First-principles data

Hg$_4$Be$_3$SnTe$_8$ [P$\bar{4}$] by HSE06 => calculated lowest direct bandgap 1.07 eV, calculated band gap including spin-orbit coupling 0.47 eV
CsZr2I5 [P-1] by HSE06 => calculated lowest direct bandgap 0.90 eV